DFT results

We ran HISS on the point defect Ir_Ag in monoclinic silver(I) carbonate (x_Ir = 12.5%) (remark: doubtful: it relaxed to a cell whose proportions differ from the given one's by over 8%) and found that its calculated widest gap near the Fermi level is 2.074 eV, its calculated gap between filled and empty levels is 2.074 eV, its net spin moment of the cell is 2 μB and its largest spin moment on one atom is 1.173 μB. Measurements on undoped Ag2CO3 (monoclinic, P21/m) find a band gap of 2.5 eV.